## FeCo2NiAl8 (space group P4/mmm), at 4 GPa
EAM (force field) results
volume: 16.3 Å³/atom

## Ga3SbAs2 (space group #156)
PET-OMAD-S (machine-learned potential) results
volume: 24.6 Å³/atom

## MnFePt2 (space group #119)
PET-OMat-S (machine-learned potential) results
volume: 14.5 Å³/atom

## Co2PtNi2 (space group #160), +1.2% isotropic strain within the (0001) plane
PET-OMat-S (machine-learned potential) results
volume: 12.3 Å³/atom

## ZrSnTe4 (space group P-4m2)
PET-OMat-S (machine-learned potential) results
volume: 32.5 Å³/atom

## YSc6InN8 (space group #65)
vdW-DF-cx results
volume: 11.9 Å³/atom

## TaNbC (space group #156)
r2SCAN meta-GGA results
volume: 14.0 Å³/atom

## Al4PAs2Sb (space group #160)
PBEsol+D3(BJ)-ATM+SOC results
volume: 23.1 Å³/atom